AgCuIn8Ni2 (space group P422, #89), Co on the Ni site (Co(Ni)) (site 2 of 2), 1/4 substitution by r²SCAN => near-Fermi-level density of states (DOS, window half-width ≈ 0.4 eV) 0.456 states/eV per atom
MgP2Pt7Sb2 (space group C2/m, #12), Bi on the Sb site (Bi(Sb)), 1/8 substitution by HSE12s (remark: doubtful) => near-Fermi-level density of states (DOS, window half-width ≈ 0.4 eV) 0.343 states/eV per atom
C15 TaV2 (space group Fd-3m, #227), Hf on the vanadium site (Hf(V)), 1/16 substitution by HSE06 => near-Fermi-level density of states (DOS, window half-width ≈ 0.4 eV) 0.846 states/eV per atom
fcc palladium, substitutional Si (Si(Pd)), 1/27 substitution by OFR2 => near-Fermi-level density of states (DOS, window half-width ≈ 0.4 eV) 1.490 states/eV per atom
Al4Cu2NiRh (space group C2, #5), Pt on the Ni site (Pt(Ni)), 1/4 substitution by LDA (VWN) => near-Fermi-level density of states (DOS, window half-width ≈ 0.4 eV) 0.312 states/eV per atom
NWZr (space group P4/nmm, #129), P on the N site (P(N)), 1/8 substitution by HISS => near-Fermi-level density of states (DOS, window half-width ≈ 0.4 eV) 0.543 states/eV per atom
Fe2N (space group P-31m) by PBEsol (remark: doubtful: the average over energy may be far from the value at the Fermi level itself, and can even change the other way) => near-Fermi-level density of states (DOS, window half-width ≈ 0.4 eV) 1.023 states/eV per atom
HfTaC2 (space group R-3m), neutral Ta-on-Hf antisite, 28-atom cell by LDA => near-Fermi-level density of states (DOS, window half-width ≈ 0.4 eV) 0.276 states/eV per atom
Ba2AgCu (space group R3m), neutral Cu vacancy, 28-atom cell by HSE12 => near-Fermi-level density of states (DOS, window half-width ≈ 0.4 eV) 0.628 states/eV per atom
Ba2VS4 (space group P21/m), Nb substituting for V, 1 in 4 by r²SCAN => near-Fermi-level density of states (DOS, window half-width ≈ 0.4 eV) 0.237 states/eV per atom, degree of spin polarisation around EF 97.64 %, total magnetization of the cell 4 μ_B, maximum atom-resolved spin moment 1.483 μ_B
TiAl2 (space group Cmmm), In substituting for Ti, 1 in 12 by r²SCAN => near-Fermi-level density of states (DOS, window half-width ≈ 0.4 eV) 0.471 states/eV per atom
1T''-VTe2 (space group C2/m) by rev-vdW-DF2 => near-Fermi-level density of states (DOS, window half-width ≈ 0.4 eV) 0.676 states/eV per atom